(100)-oriented orthorhombic MgSiN2 surface
functional: HSE06, as a correction to r2SCAN
E_vac − EC (HSE06): 0.67 eV
HSE06 ionization potential of the most stable surface: 6.20 eV

magnesium iridium oxide MgIr2O6 [P-31m, trigonal]
functional: r2SCAN meta-GGA
cell volume per atom: 11.1 A^3/atom

wurtz-stannite GaCd2AgS4
functional: r2SCAN+rVV10
formation enthalpy: -0.71 eV/atom

Y3O4Br [Cmcm, orthorhombic]
functional: r2SCAN meta-GGA
cell volume per atom: 17.3 A^3/atom

Ga20La12O47Te [P1, triclinic]
functional: HSE06 hybrid DFT
calculated band-gap energy: 3.16 eV

manganese boride Mn5B6 [Cmmm, orthorhombic], (131)-oriented surface, slab: large
functional: learned potential, on a structure that it relaxed and DFT didn't
MLIP adsorption energy of H (MLIP-relaxed structure, no DFT relaxation): -0.54 eV
MLIP adsorption energy of Cl (MLIP-relaxed structure, no DFT relaxation): -0.99 eV
hydrogen adsorption energy minus chlorine adsorption energy from a machine-learning force field (MLFF), on an MLFF-optimised structure not optimised by DFT: 0.44 eV

Zr2Ni2Cu intermetallic [Immm, orthorhombic], (112)-oriented surface
functional: RPBE
H adsorption energy (RPBE): -0.70 eV
ΔE_CO* (RPBE): -1.601 eV
RPBE adsorption energy difference ΔE_H − ΔE_CO: 0.90 eV

NaIrBi intermetallic [P4/nmm, tetragonal]
functional: r2SCAN meta-GGA
magnetic moment: 0.00 μB per atom

BiRu2O6 [P-31m]
functional: r2SCAN, with faces that a learned potential relaxed and DFT didn't
nanoparticle formation energy ΔEf at a size of 5 nm, using slab models relaxed only with a machine-learned interatomic potential: -1.073 eV/atom

cerium niobium nitride CeNb2N4 [Pnma, orthorhombic]
functional: r2SCAN meta-GGA
cell volume per atom: 12.1 A^3/atom

SnAl8In8Zn7O32 [Fmm2, orthorhombic]
functional: r2SCANh
magnetic moment: 0.00 μB per atom

Ga8Te12S3 [C2/c, monoclinic]
functional: the study of doping limits (r2SCAN+rVV10, against HSE06's band edges)
n-type doping limit below the conduction band minimum: 0.43 eV
lowest Fermi level attainable by p-type doping, referenced to the VBM: -0.08 eV

zirconium vanadium silicide Zr2V3Si4 [Pnma, orthorhombic], (120)-oriented surface
functional: r2SCAN meta-GGA
surface formation energy: 2.36 J/m2

chromium silicide Cr3Si [Pm-3n, cubic], nonmagnetic calculation
functional: r2SCAN meta-GGA
calculated band-gap energy: 0.00 eV
experiment: Cr3Si (A15, Pm-3n): band gap 0 eV (metallic, no gap)

Al2SrAs2O7 [R32, rhombohedral]
functional: r2SCAN meta-GGA
B0: 72 GPa

PrTi6Sb7O24 [P1]
functional: HSE06 with spin-orbit coupling where it matters, over all directions
remark: without spin-orbit coupling
conduction-band effective mass: 2.59 m_0